Computed values

Compound & System & Method & Remark & Mean energy of formation per adsorbate from Al(s), CH4(g) and H2(g) at 13.8 per nm² [eV] \\
\hline
Al(CH3) adsorbed on Rh(100) & slab cell with a surface area of 1.16 nm² & rev-vdW-DF2 & not checked against measurements; the surface itself rearranges; a forced packing, past saturation & -0.27 \\